Computed values

r2SCAN gives Al6ZnPdBa2 (space group No. 166) a mean imaginary dielectric constant ε₂ due to interband transitions at wavelengths of 800 to 2500 nm of 29.
r2SCAN predicts that ZnZr2N (space group No. 63) has a mean imaginary dielectric constant ε₂ due to interband transitions at wavelengths of 800 to 2500 nm of 33.